DFT results

Task: estimate the r²SCAN+D4 result for CON2S2 [C2/c].
Answer: ρ 2.00 g/cm3 and decomposition energy ΔE$_d$ (compound minus competing phases) 379 meV atom⁻¹

Task: estimate the DFT (PBE) result for YCo$_4$Ga [Cmmm, orthorhombic].
Answer: ρ 7.56 g/cm3, decomposition energy ΔE$_d$ (compound minus competing phases) 25 meV atom⁻¹, cohesive energy per atom 4.72 eV atom⁻¹ and density of states at the Fermi level 1.38 per eV per atom

Q: What does r2SCAN meta-GGA give for TiNiZn [P6$_3$/mmc, hexagonal]?
A: The ρ is 7.23 g/cm3, the decomposition energy ΔE$_d$ (compound minus competing phases) is 69 meV atom⁻¹, the cohesive energy per atom is 3.92 eV atom⁻¹ and the density of states at the Fermi level is 0.61 per eV per atom.

Task: estimate the DFT (PBEsol) result for Ti$_3$Ta$_2$N$_6$ [C2/m, monoclinic].
Answer: ρ 8.68 g/cm3 and density of states at the Fermi level 0.33 per eV per atom

Task: estimate the r²SCAN+rVV10 result for Pb$_2$FeWO$_6$ [P2$_1$/c, monoclinic].
Answer: ρ 9.90 g/cm3, decomposition energy ΔE$_d$ (compound minus competing phases) 35 meV atom⁻¹, cohesive energy per atom 5.45 eV atom⁻¹ and density of states at the Fermi level 0.21 per eV per atom

Task: estimate the r2SCAN meta-GGA result for CaPdH$_2$ [Pmma, orthorhombic].
Answer: ρ 5.09 g/cm3, decomposition energy ΔE$_d$ (compound minus competing phases) 21 meV atom⁻¹, cohesive energy per atom 3.31 eV atom⁻¹ and density of states at the Fermi level 0.20 per eV per atom

Task: estimate the r²SCAN+rVV10 result for KSiBO$_4$ [R$\bar{3}$m, rhombohedral].
Answer: ρ 2.79 g/cm3 and cohesive energy per atom 6.10 eV atom⁻¹

Task: estimate the DFT (PBE) result for BeGeN$_2$ [Pna2$_1$, orthorhombic].
Answer: ρ 4.84 g/cm3, decomposition energy ΔE$_d$ (compound minus competing phases) -152 meV atom⁻¹ and cohesive energy per atom 5.10 eV atom⁻¹

Q: What does r2SCAN meta-GGA give for L10 VIr [P4/mmm]?
A: The ρ is 14.71 g/cm3, the decomposition energy ΔE$_d$ (compound minus competing phases) is 42 meV atom⁻¹, the cohesive energy per atom is 6.46 eV atom⁻¹ and the density of states at the Fermi level is 0.78 per eV per atom.

Q: What does r2SCAN meta-GGA give for Mg$_2$Rh$_5$H$_{13}$ [P4/mmm, tetragonal]?
A: The ρ is 5.41 g/cm3, the cohesive energy per atom is 3.16 eV atom⁻¹ and the density of states at the Fermi level is 0.14 per eV per atom.

Q: What does r²SCAN+rVV10 give for HfBBi [P6$_3$/mmc, hexagonal] (spin-restricted)?
A: The ρ is 11.86 g/cm3, the cohesive energy per atom is 5.79 eV atom⁻¹ and the density of states at the Fermi level is 0.303 per eV per atom.

Q: What does r²SCAN+rVV10 give for sodium hexachlorohafnate [P2$_1$/c, monoclinic]?
A: The ρ is 3.34 g/cm3, the decomposition energy ΔE$_d$ (compound minus competing phases) is -38 meV atom⁻¹ and the cohesive energy per atom is 4.07 eV atom⁻¹.